First-principles data

We ran PBE+rVV10L on the (010) surface of Ti3MoCN [Imm2] (4.2 Å film) and found that its WF is 3.52 eV.
We ran AM05 on NbC [P63/mmc] and found that its electronic DOS in a window of about ±0.2 eV centered on the Fermi energy is 0.491 states/eV per atom.
We ran DFT-PBE on a two-dimensional (2D) nanosheet of 1T-platinum diselenide (2-layer stack) and found that its valence band maximum below the vacuum level is 4.71 eV.
When a thin (010)-oriented layer of FeNiB$_{2}$ (ca. 9 Å thick, in the ordered crystal's own setting, outermost Fe sites occupied by Mn) is calculated with DFT-PBEsol, the WF is 5.09 eV.
When a neutral Al interstitial in GaAl3N4 [P3m1] (32-atom cell, from the pure elements) is calculated with SevenNet-0 (machine-learned potential), the E$_{form}$ is 5.52 eV.
When the (110) surface of tetragonal WGeSi [I4mm] (4.6-Å-thick slab) is calculated with vdW-DF, the WF is 4.42 eV.
We ran DFT-PBEsol on AgInSe2 [P4/nmm] and found that its unit-cell edge length a is 3.922 angstrom, its c is 11.38 angstrom, its calculated density is 7.222 g cm⁻³, its mean NN distance is 2.731 angstrom and its separation of the closest pair of atoms is 2.681 angstrom. In experiments on AgInSe2 (chalcopyrite, I-42d), the density is 5.81 g/cm³ (X-ray).
When the (100) surface of WMoSi4 [C2/m] (3.9 Å film) is calculated with DFT-PBE, the surface energy σ is 2.33 J/m2.
We ran DFT-PBEsol on Au substituting for Co in Fe7Co [Im-3m] (1 in 4) and found that its electronic DOS in a window of about ±0.4 eV centered on the Fermi energy is 0.814 states/eV per atom, its spin polarization P close to the Fermi level is -0.55 %, its total spin moment m$_{s}$ of the cell is 73.65 Bohr magnetons and its max. atomic spin moment m$_{s}$ is 2.537 Bohr magnetons.
When Zr-site Pb (PbZr) (next to 6 N) in trigonal HfZr$_{2}$CN$_{2}$ [P3m1] (1 out of 8) is calculated with DFT-PBE (remark: doubtful: it includes the strain energy of another functional's geometry), the substitutional energy is 6.56 eV.
We ran DFT-PBE on the (001) surface of cubic strontium disilicide (8.1-Å-thick slab) (remark: doubtful: it includes the strain energy of another functional's geometry) and found that its surface energy σ is 0.88 J/m2.
When rhombohedral yttrium orthoaluminate [R$\bar{3}$c] is calculated with DFT (r2SCAN), the unit-cell edge length a is 5.259 angstrom and the c is 12.63 angstrom.
When a two-dimensional (2D) nanosheet of TiPtSe$_{2}$STe is calculated with DFT-PBEsol (remark: doubtful), the WF is 4.61 eV.
We ran RPBE+D3 on Te substituting for I in Na3Cl2I [P-3m1] (1 in 4) (remark: doubtful: the moment doesn't fit the electron count, so bands are partly filled on this k-mesh) and found that its calculated largest energy gap near the Fermi level is 2.235 eV and its calculated energy gap between occupied and unoccupied states is 0.000 eV.
We ran DFT-PBEsol on the (11-20) surface of Ta2Nb2C3 [R3m] (4.7 Å film) and found that its mean NN distance is 2.067 angstrom, its film thickness measured between the outermost atomic centers is 3.095 angstrom and its separation of the closest pair of atoms is 2.009 angstrom.
We ran AM05 on Ti2ZnSi [Pmmm] and found that its volume is 14.3 Å³/atom.
When W3Fe3Ge2 [Pmmm] is calculated with SevenNet-0 (machine-learned potential) (remark: doubtful: it relaxed to a cell whose proportions differ from the given one's by over 8%), the heat of formation is 0.01 eV atom⁻¹.
When the (110) surface of Ti2HfCN2 [I4/mmm] (8.8 Å film) is calculated with RPBE, the WF is 2.64 eV.
We ran DFT-PBE on orthorhombic ZrTa$_{4}$C$_{5}$ [Immm] and found that its heat of formation is -0.71 eV atom⁻¹.
We ran RPBE on the (110) surface of tetragonal TiNbRu$_{2}$ [P4/mmm] (8.6-Å-thick slab) and found that its WF is 3.97 eV.
We ran PET-OMat-S (machine-learned potential) on InGaSb2 [Cm] and found that its arithmetic mean of the Voigt and Reuss shear moduli is 21.61 GPa, its VRH Young's modulus is 54.72 GPa, its Poisson's ratio (Hill) is 0.266 and its hardness (Vickers, empirical estimate) is 3.263 GPa.
We ran DFT-PBE on the (100) surface of Cu3Al4 [C2/m] (8.7 Å film) and found that its WF is 4.32 eV.
When the (11$\bar{2}$0) surface of trigonal AlBNSb [P3m1] (3.4-Å-thick slab) is calculated with DFT-PBEsol, the valence band maximum below the vacuum level is 4.90 eV.
When trigonal VMoN$_{2}$ [P$\bar{3}$m1] is calculated with DFT (r2SCAN), the electronic DOS in a window of about ±0.4 eV centered on the Fermi energy is 0.455 states/eV per atom.
We ran r2SCAN+D3(BJ) on the (010) surface of monoclinic ordered In$_{0.5}$Ga$_{0.5}$As [Cm] (8.3-Å-thick slab) and found that its conduction band minimum below the vacuum level is 3.86 eV.
We ran B3LYP on Sb substituting for Mo in MoWS4 [P-6m2] (1 in 4) (remark: doubtful) and found that its total spin moment m$_{s}$ of the cell is 0.500 Bohr magnetons and its max. atomic spin moment m$_{s}$ is 0.115 Bohr magnetons.
We ran DFT-PBEsol on the (100) surface of tetragonal YSc$_{2}$InN$_{4}$ [I$\bar{4}$m2] (6.9-Å-thick slab) and found that its valence band maximum below the vacuum level is 3.76 eV.
We ran WC on the (10$\bar{1}$0) surface of hexagonal Na$_{2}$AgSn [P6$_{3}$/mmc] (8.4-Å-thick slab) and found that its electronic DOS in a window of about ±0.2 eV centered on the Fermi energy is 0.728 states/eV per atom.
When a neutral Cu interstitial defect (Cu$_\text{i}$) in trigonal ordered ZnS$_{0.5}$Se$_{0.5}$ [P3m1] (36-atom supercell at +1% (0001) epitaxial strain) is calculated with DFT-PBE (remark: doubtful), the greatest distance moved by any host atom is 0.146 angstrom.
We ran DFT (r2SCAN) on cubic ordered K$_{0.5}$Rb$_{0.5}$Au [Fm$\bar{3}$m] and found that its unit-cell edge length a is 8.036 angstrom.
When the (010) surface of AlTaN2O [Cc] (6.1 Å film) is calculated with vdW-DF-cx, the valence band maximum below the vacuum level is 4.89 eV.
We ran DFT-PBEsol on the (001) surface of cubic scandium nitride (20.1-Å-thick slab) and found that its calculated band gap is 0.00 eV. Experimentally, bulk ScN (Fm-3m) has a band gap of 0.9 eV.